DFT results

DFT-HSE06 run on Si dangling bond (backed by three C) with N in place of the Si near the interface of nitrided SiO2 on the polar faces of 4H-SiC, d = 0.7 Å into 4H-SiC, interface 1, 4H-SiC (0001) (Si face)/nitrided SiO2 (remark: one site in one model) finished: integrated spin density in charge state -1 = 1 μB, shortest bond length of the N atom, to C, charge state -1 = 1.512 angstrom, IAO-based partial atomic charge on N at total charge -1 = -0.34 e, largest atomic Hirshfeld spin population, on N, charge state -1 = 0.53 μB